Simulation summary

Formula  Symmetry  Case  Method  Remark  Result  measured
BaSrCrSnO6  #216  -  MS0  -  calculated electronic band gap 0.00 eV  -
MnFeCo4Ga2  #160  +3.6% biaxial (11-20) strain at constant perpendicular cell length  DFT (r2SCAN)  -  density of states within about 0.4 eV of the Fermi energy 0.738 states/eV per atom; spin polarization around the Fermi energy -36.06 %; max. atomic spin moment ms 3.368 μB; energy difference ΔE with respect to the unstrained lattice 37.66 meV/atom; average in-plane stress (tensile positive) 12.89 GPa  -
AuIn  #123  -  PBEsol+SOC  -  density of states within about 0.2 eV of the Fermi energy 0.378 states/eV per atom; average electron speed at the Fermi level 10.84 10⁵ m/s  -
Zr2TiCN2  #156  -  DFT (r2SCAN)  -  ΔEf -1.67 eV atom⁻¹  -
In4GaSb5  #166  -  PET-MAD-S 1.6 (machine-learned potential)  without LO-TO splitting  highest Γ-point phonon frequency 115 cm-1  -
SrMgLiSi2  #131  -  PET-OMat-S (machine-learned potential)  -  lowest Γ-point phonon frequency excluding acoustic modes (imaginary reported as negative) 84.31 cm-1  -
Sc3IrO6  #148  -  LAK  doubtful: it includes the strain energy of another functional's geometry  ΔEf -3.11 eV atom⁻¹  -
NiGeO3  #155  R32 chemical order, 75% hetero-pairs  Hartree-Fock  -  max. atomic spin moment ms 1.890 μB  -
GeS  #51  -  MACE-MPA-0 (machine-learned potential)  doubtful: it includes the strain energy of another functional's geometry  ΔEf -0.21 eV atom⁻¹  GeS (Pnma): formation enthalpy = -69 kJ/mol (298 K)
Ta2SiC  #194  -  PET-OMAD-S (machine-learned potential)  without LO-TO splitting  highest Γ-point phonon frequency 643 cm-1  -
TiVMn4  #164  in the unit cell of TiNbMn4  DFT (PBEsol)  -  density of states within about 0.4 eV of the Fermi energy 1.487 states/eV per atom  -
NbWC2  Pmm2  +2% uniaxial strain along [100]  DFT (r2SCAN)  -  cell parameter a 2.909 Å; b-axis length 8.947 Å; c 5.136 Å; crystallographic density Dx 11.21 g cm⁻³; average nearest-neighbour interatomic distance 2.228 Å; minimum first-shell coordination distance d_min of W 2.211 Å  -
Ag2CdSiS3Te  Cm  +2.4% biaxial strain in the (001) plane  DFT (r2SCAN)  -  electron effective mass m* 0.18 mₑ  -
SiBi4Te7  #164  under 2 GPa  BEEF-vdW  -  cell volume per atom 33.0 Å³ per atom  -
CrMnAl2  #123  -  HSEsol  -  density of states within about 0.2 eV of the Fermi energy 0.360 states/eV per atom; spin polarization around the Fermi energy 8.79 %; max. atomic spin moment ms 3.800 μB  -
Ga4Al4Se7S  P3m1  +4.5% biaxial strain in the (0001) plane, other dimensions held  HSE06+D3  -  average nearest-neighbour interatomic distance 2.483 Å; minimum first-shell coordination distance d_min of Ga 2.427 Å; largest Ga–ligand distance in the first coordination shell 2.505 Å  -
Ti4CdSiC2  P-6m2  on the lattice of Ti4InSiC2  DFT (LDA)  -  calculated electronic band gap 0.00 eV  -
Fe2NiPdTe8  C2/m  -  MACE-MPA-0 (machine-learned potential)  -  bulk modulus B0 37 GPa  -
SrTiV2O8  #164  +1.2% (11-20) biaxial strain  DFT (PBEsol)  -  electron effective mass m* 1.04 mₑ  -
V3Ga3Al2  #47  -  DFT (PBEsol)  -  ΔEf -0.19 eV atom⁻¹  -
Pt3PdIn2  #123  -  PET-MAD-S 1.6 (machine-learned potential)  -  ΔEf -0.35 eV atom⁻¹  -
IrRhZnAl  #216  -  hybrid DFT (HSE06)  -  calculated electronic band gap 0.00 eV  -
C10H10O4Se2  #2  -  HSE06+D3  -  calculated electronic band gap 3.83 eV  -
CoPtPdCu  #216  -  AM05  -  net magnetization 0.64 μB/atom  -
Li3AgLu4Se8  #164  -  hybrid DFT (HSE06)  -  calculated minimum direct band gap 2.216 eV; median of the energy distribution of optical transitions 6.272 eV  -
Ba3FeTa2O9  #164  -3% (0001) biaxial strain  DFT (r2SCAN)  -  max. atomic spin moment ms 3.668 μB; average in-plane stress (tensile positive) -10.50 GPa  -
HfTiGe  #189  ε_[11-20] = +2%, uniaxial  DFT (LDA)  -  density of states within about 0.2 eV of the Fermi energy 0.510 states/eV per atom  -
V2MoSi  Ama2  -  DFT (PBEsol)  -  ΔEf -0.54 eV atom⁻¹  -
SrLaO4  #12  C2/m chemical order, 64% hetero-pairs  hybrid DFT (HSE06)  doubtful: it includes the strain energy of another functional's geometry  ΔEf -2.22 eV atom⁻¹  -
HfSe3  #11  ε_[010] = -1.5%, uniaxial  HSE06+D3  -  largest Se–ligand distance in the first coordination shell 2.858 Å; avg. transverse strain εT 0.321 %  -
K2MnGeF6  R-3  -  mBJ  -  net magnetization 0.50 μB/atom  -
KNbS3  Amm2  -  DFT (r2SCAN)  doubtful: it relaxed to a cell whose proportions differ from the given one's by over 8%  cell volume per atom 24.9 Å³ per atom  -